Calculations on Sn substituting for Si at the Lomer dislocation in elemental silicon (Si) [No. 227] (Burgers vector 1/2⟨110⟩, line along ⟨110⟩, glide plane (001), core structure: 5/7 ring, one defect per 15.4 Å of line) with r2SCAN meta-GGA (remark: the crystal between the cell's cores is strongly sheared) yield a distance from Sn to its nearest atom (in the bulk, charge 0) of 2.53 Å, a Löwdin charge of Sn (in the bulk, charge 0) of 0.17 e and a relaxation volume (in the bulk, charge 0) of 11.8 Å³.